First-principles data

Formula & Space group & System & Method & Result \\
\hline
LuAsO4 (lutetium arsenate) & P4/nbm & - & r2SCAN meta-GGA & computed minimum vertical band gap 3.966 eV \\
AlGa3Se4Te2 & Cm & - & HSE06 hybrid DFT & computed minimum vertical band gap 1.817 eV \\
Ba2SrPbPt2O6 & Cm & - & B3PW91 & computed minimum vertical band gap 2.615 eV \\
Mo3WO12 & Cm & at 6 GPa & HSE06 hybrid DFT & computed minimum vertical band gap 2.290 eV \\
GaCl2I & P-1 & at a pressure of 1 GPa & HSE06+D3 & computed minimum vertical band gap 4.400 eV \\
B2Ga2Al3P7 & R3m & - & PBEsol0 & computed minimum vertical band gap 2.586 eV \\
Y2Sc2AlN5 & R3m & -1% uniaxial strain along [1-100] & evGW0@r²SCAN & computed minimum vertical band gap 1.760 eV \\
MgZn2As2 (magnesium zinc arsenide) & P-3m1 & - & r2SCAN meta-GGA & computed minimum vertical band gap 1.225 eV \\
LiSnAs (lithium tin arsenide) & P3m1 & at the lattice parameters of LiSnP & r²SCAN+rVV10 & computed minimum vertical band gap 2.086 eV \\
InAl2N3 (indium aluminum nitride) & Imm2 & - & revPBE0 & computed minimum vertical band gap 3.715 eV \\
CsGaSe2 (cesium gallium selenide) & C2/c & at a pressure of 1.5 GPa & DFT (PBEsol) & computed minimum vertical band gap 2.606 eV \\
ZnPbF6 (zinc lead fluoride) & R-3 & +3% strain along the [1-100] axis, no transverse cell relaxation & PBE0+SOC & computed minimum vertical band gap 4.891 eV; strain-induced change in total energy 1.619 meV per atom; σ (uniaxial, tension positive) 1.125 GPa \\
BeAg2GeSe4 & I-4 & - & HISS+SOC & computed minimum vertical band gap 2.219 eV; hole effective mass (harmonic mean over directions) 0.364 mₑ \\
Ga2S2Se & Imm2 & - & HISS & computed minimum vertical band gap 2.260 eV \\
Hg3ZnSTe3 & R3m & - & r²SCAN0 & computed minimum vertical band gap 1.334 eV \\
Cs2LiSbCl6 & Fm-3m & - & HSE06 hybrid DFT & computed minimum vertical band gap 4.151 eV \\